{"compound": "Sr2Pt2Cd", "space_group": "#71", "method": "r²SCAN", "density of states within about 0.2 eV of the Fermi level [states/eV per atom]": 0.418, "Drude plasma energy (mean over directions) [eV]": 4.664, "resistivity times mean free path, ρλ (mean over directions) [10⁻¹⁶ Ω m²]": 16.15}
{"compound": "BaCa2Al", "space_group": "P4/mmm", "system": "on the lattice of BaCa2Mg", "method": "r²SCAN", "remark": "doubtful", "density of states within about 0.2 eV of the Fermi level [states/eV per atom]": 1.092}
{"compound": "V2Pd3", "space_group": "I4/mmm", "method": "r2SCAN+rVV10", "density of states within about 0.2 eV of the Fermi level [states/eV per atom]": 0.964}
{"compound": "1T-TiSe2", "space_group": "P-3m1", "system": "+2.4% uniaxial strain along [11-20]", "method": "r²SCAN", "density of states within about 0.2 eV of the Fermi level [states/eV per atom]": 0.224, "mean Fermi velocity [10⁵ m/s]": 3.023}
{"compound": "VF2Cl2", "space_group": "#13", "method": "rVV10", "remark": "doubtful: two programs disagree under rVV10", "density of states within about 0.2 eV of the Fermi level [states/eV per atom]": 0.671}
{"compound": "elemental silicon", "space_group": "#63", "method": "PBEsol", "density of states within about 0.2 eV of the Fermi level [states/eV per atom]": 0.386, "mean Fermi velocity [10⁵ m/s]": 14.72}
{"compound": "Hg2OS", "space_group": "#8", "system": "lattice fixed to that of Cd2OS", "method": "LDA", "density of states within about 0.2 eV of the Fermi level [states/eV per atom]": 0.073}
{"compound": "NbMo2", "space_group": "#69", "method": "PBEsol", "density of states within about 0.2 eV of the Fermi level [states/eV per atom]": 0.527, "mean Fermi velocity [10⁵ m/s]": 8.076, "shear modulus (Hill average) [GPa]": 104.2, "Young's modulus (Hill average) [GPa]": 274.2, "Poisson's ratio (Hill average)": 0.316, "longitudinal speed of sound in a polycrystal [km/s]": 6.260}